According to HSE, PdMnCl₆ (R3̄, #148) has a theoretical E_gap of 1.89 eV.

According to r²SCAN, LiMgH3 (Cmcm) has a theoretical E_gap of 3.88 eV.

At the HSE level, NH₄CrCl₃ (Pnma, #62) shows a theoretical E_gap of 1.01 eV.

According to HSE, Sr3B14F6 (Cmcm) has a theoretical E_gap of 1.22 eV.

According to r2SCAN+rVV10, VSiAs (Pnma, #62) has a theoretical E_gap of 0.00 eV.

At the r2SCAN+U level, KNi2O4 (P21/m) shows a theoretical E_gap of 0.48 eV.

At the r2SCAN+rVV10 level, Co₃AsP (P4/nmm, #129) shows a theoretical E_gap of 0.00 eV.

At the r2SCAN+rVV10 level, IrAsS₃ (Pnma, #62) shows a theoretical E_gap of 1.39 eV.

At the HSE level, MoAgAsS (P63mc) shows a theoretical E_gap of 0.65 eV.

At the HSE level, rocksalt ThGe shows a theoretical E_gap of 0.00 eV.

At the HSE level, Pt₅Ta₄Ge₅ (I4̄, #82) shows a theoretical E_gap of 1.67 eV.

At the r²SCAN level, Co2CrGa (Fm-3m) shows a theoretical E_gap of 0.00 eV.

According to HSE, BiAg₃Cl₇ (Cm, #8) has a theoretical E_gap of 0.56 eV.

At the r2SCAN+rVV10 level, BiMg₃As₂P (P6₃/mmc, #194) shows a theoretical E_gap of 0.84 eV.

According to DD-r2SCANH with spin-orbit coupling, Au₃Ba₄Ra₂Sb₃ (P3̄m1, #164) has a theoretical E_gap of 1.09 eV.

According to r²SCAN, TiMn2GeC (Cmcm) has a theoretical E_gap of 0.00 eV.

According to r²SCAN, marcasite-type nickel diselenide has a theoretical E_gap of 0.35 eV.

According to HSE06+D3, MoSbO₅ (Pc, #7) has a theoretical E_gap of 2.31 eV.

According to HSE, ordered Sc₀.₂₅Al₀.₇₅N (Cm, #8) has a theoretical E_gap of 5.03 eV.

At the r²SCAN level, RuSi₃ (P1, #1) shows a theoretical E_gap of 0.16 eV.

According to GGA-PBEsol, PtCr (P4/mmm, #123) has a theoretical E_gap of 0.00 eV.

At the GW (G₀W₀@HSE06) level, CdNa₄OF₄ (P4/mmm, #123) shows a theoretical E_gap of 3.03 eV.

According to r2SCAN+rVV10, CoGaTaS5 (R3m) has a theoretical E_gap of 0.00 eV.

At the r²SCAN level, Hf2Mn4Ga3C3 (Cmcm) shows a theoretical E_gap of 0.00 eV.

At the r2SCAN+rVV10 level, Sc2RuZn (P4/mmm) shows a theoretical E_gap of 0.00 eV.

According to HSE, Ru₂MgO₆ (P4₂/mnm, #136) has a theoretical E_gap of 1.37 eV.

At the HSE level, Ca6ZrSi4 (P-43m) shows a theoretical E_gap of 1.44 eV.

According to r²SCAN, FeZrSi (P6̄2m, #189) has a theoretical E_gap of 0.00 eV.

At the r²SCAN level, WTi₂CoN₅ (P1̄, #2) shows a theoretical E_gap of 0.21 eV.

At the HSE level, Ir2MoO6 (P42/mnm) shows a theoretical E_gap of 0.00 eV.

According to r²SCAN, In₄YLa (Amm2, #38) has a theoretical E_gap of 0.00 eV.

According to r2SCAN+rVV10, OsTm₃ (Pnma, #62) (remark: 4f levels left out) has a theoretical E_gap of 0.00 eV.